Cu-doped Σ5 (310)[001] symmetric tilt grain boundary of bcc Ta, solute swapped for a Ta atom 3.3 Å from the plane of the boundary, one per 1.04 nm² of boundary area; r2SCAN (remark: this method missed its lab check); segregation energy from substitutional solution in bulk tantalum (negative when the solute is bound): -0.69 eV